Calculated properties

r2SCAN run on hexagonal Ta5Nb2 (11-20) surface [No. 191] finished: surface formation energy = 2.56 J/m^2
r2SCAN run on Ni4SiB [P4/nbm] finished: formation enthalpy = -0.32 eV atom⁻¹